* Al₂GaAs₃ (Imm2), -1.2% uniaxial strain along [100]: PBEsol maximum distance from Ga to its first-shell neighbors 2.465 Å, average transverse strain 0.303 %
* ScGa2AlO6 (Cm), at 10 GPa: PBE maximum distance from Ga to its first-shell neighbors 1.997 Å, volumetric change -6.263 %
* Ga3AlO6 (Cm), +1.2% uniaxial strain along [100]: PBEsol maximum distance from Ga to its first-shell neighbors 2.067 Å, average transverse strain -0.363 %
* Ga₄CoTh (Cmcm), -3% uniaxial strain along [001]: r²SCAN maximum distance from Ga to its first-shell neighbors 3.193 Å, average transverse strain 0.995 %
* AlGa₃N₄ (Pm), -1% biaxial strain in the (001) plane: PBEsol maximum distance from Ga to its first-shell neighbors 1.953 Å, εzz (z normal to the (001) plane) 0.641 %
* β-Ga2O3 (C2/m), +0.75% biaxial strain in the (010) plane: PBEsol maximum distance from Ga to its first-shell neighbors 2.083 Å, εzz (z normal to the (010) plane) -0.433 %
* Ga₂Al₂As₃Bi (Pm), -1.5% biaxial strain in the (001) plane: PBE maximum distance from Ga to its first-shell neighbors 2.663 Å, εzz (z normal to the (001) plane) 0.743 %
* GaInAsSb (Pmm2), -1.2% biaxial strain in the (001) plane: PBE maximum distance from Ga to its first-shell neighbors 2.668 Å, εzz (z normal to the (001) plane) 1.112 %
* Ga (I-43d), -1% biaxial strain in the (111) plane: r²SCAN (remark: doubtful) maximum distance from Ga to its first-shell neighbors 2.800 Å
* AlGaN₂ (Pm), -0.75% biaxial strain in the (100) plane: PBEsol maximum distance from Ga to its first-shell neighbors 2.108 Å, εzz (z normal to the (100) plane) 0.347 %
* ScInGaN3 (Cm), +1.6% biaxial strain in the (100) plane: PBEsol maximum distance from Ga to its first-shell neighbors 2.040 Å, εzz (z normal to the (100) plane) -1.496 %
* Ga₄B₃P₇ (Cm), +3% uniaxial strain along [001]: PBE maximum distance from Ga to its first-shell neighbors 2.462 Å, average transverse strain -0.427 %
* AlGaB₂N₄ (Amm2): PBEsol maximum distance from Ga to its first-shell neighbors 1.888 Å
* Ga2Al2GeO8 (C2/m), +2% uniaxial strain along [001]: PBEsol maximum distance from Ga to its first-shell neighbors 1.882 Å, average transverse strain -0.715 %
* Ga₂Al₂P₃As (Pm), at 1 GPa: PBEsol maximum distance from Ga to its first-shell neighbors 2.435 Å, volumetric change -1.181 %
* Ga₃InN₄ (Cm), -0.5% biaxial strain in the (100) plane: PBE maximum distance from Ga to its first-shell neighbors 2.034 Å, εzz (z normal to the (100) plane) 0.260 %